DFT results

[rSCAN] Al1 C2 Hf4 Si1 (P-6m2), with the lattice vectors of Ti4AlSiC2: DOS near E_F (about ±0.2 eV) = 0.307 states/eV per atom
[r2SCAN meta-GGA] Cd2HgZnSe3S (Pmm2): enthalpy of formation = -0.66 eV per atom
[GGA-PBEsol] Mg5 O6 Zn1 (P-4m2), external pressure of 1.5 GPa: wavenumber of the lowest-lying optical phonon at the Brillouin zone centre (negative if imaginary) = 129.6 cm-1, average lattice thermal conductivity at room temperature = 25.37 W/(m·K), 300 K lattice thermal conductivity (LTC) transverse to the c axis = 24.13 W/(m·K), c-axis component of the lattice thermal conductivity tensor at room temperature = 27.85 W/(m·K), direction-averaged lattice contribution to the thermal conductivity at room temperature with every element isotopically pure = 26.62 W/(m·K)
[GGA-PBEsol] YNiHgGe2 (I-4m2), +2.25% biaxial strain in the (001) plane: wavenumber of the lowest-lying optical phonon at the Brillouin zone centre (negative if imaginary) = -26.44 cm-1
[MS-PBEl] ordered PbS0.5Se0.25Te0.25 (P4mm), ε_[100] = +1.5%, uniaxial: energy relative to the unstrained structure = 1.151 meV per atom, uniaxial stress (tension positive) = 0.777 GPa
[PBEsol+DMFT] Ir1 Rh1 Ta1 Zn1 (Imm2): calculated E_g = 0.00 eV
[HSE06 hybrid DFT] cubic GeTe (Fm-3m): calculated E_g = 0.72 eV [measured: GeTe (amorphous): optical gap = 0.7 eV (amorphous)]
[r2SCAN+rVV10] Pt1 S2 Se4 V2 (P3m1): enthalpy of formation = -0.74 eV per atom
[r2SCAN meta-GGA] ordered SrRu2SiAs0.5P0.5 (Amm2), ε_[010] = -3%, uniaxial: wavenumber of the lowest-lying optical phonon at the Brillouin zone centre (negative if imaginary) = 112.1 cm-1
[r2SCAN meta-GGA] cubic CaSiO3 perovskite (Pm-3m), biaxially strained by +4.5% in the (110) plane (remark: without LO-TO splitting): highest-frequency Γ mode without LO–TO splitting = 704 cm-1
[MACE-MPA-0 (machine-learned potential)] zinc-blende BeS (F-43m), biaxially strained by +2% in the (111) plane: average volume per atom = 14.8 A^3/atom
[rVV10] Ge1 S1 (Cmcm): DOS near E_F (about ±0.2 eV) = 0.112 states/eV per atom
[GGA-PBEsol] Mn3 N1 (P-6m2): unit cell dimension a = 2.555 Å, c = 6.329 Å, crystal density = 8.303 g/cm3, mean NN distance = 2.052 Å
[r2SCAN meta-GGA] Ge1 O4 Ti1 (C222_1): enthalpy of formation = -2.46 eV per atom
[HSE06 hybrid DFT] As4 Cd1 W1 Zn2 (I-42m), with the lattice vectors of MgZn2WAs4: calculated E_g = 0.00 eV
[LDA (VWN)] B2 Ni3 Sc1 (P6/mmm): DOS near E_F (about ±0.4 eV) = 0.613 states/eV per atom
[HSE06 hybrid DFT] O8 Si2 Ta1 Y1 (I-4m2): calculated E_g = 5.09 eV
[vdW-DF-C09] Cs2 Ge1 Te4 Zn1 (I-42m): wavenumber of the lowest-lying optical phonon at the Brillouin zone centre (negative if imaginary) = 33.88 cm-1
[r2SCAN meta-GGA] As2 Rh1 (P2_1/c): calculated direct gap E_g,dir = 0.538 eV [measured: optical gap = 1.15 eV (300 K, direct)]
[DFT-LDA] Al3 As1 P2 (I-4m2), biaxially strained by +0.5% in the (001) plane: average volume per atom = 21.0 A^3/atom
[GGA-PBEsol] Bi1 S3 Sc1 (R3c), ε_[1-100] = +1.6%, uniaxial: average volume per atom = 23.4 A^3/atom
[HSE06 hybrid DFT] Ni1 O4 Ta1 (F222), with the lattice vectors of FeTaO4: max. atomic spin moment m_s = 1.117 μ_B
[HISS] As1 Ge1 P1 Zn1 (R3m) (remark: without LO-TO splitting): highest-frequency Γ mode without LO–TO splitting = 405 cm-1
[DFT-LDA] half-Heusler TaPtGa: C44 = 102.3 GPa, Poisson's ratio from the Hill-averaged bulk and shear moduli = 0.330, aggregate compressional wave velocity V_P = 4.690 km s⁻¹, polycrystalline transverse sound velocity = 2.362 km s⁻¹, θ_D from elastic constants = 303.4 K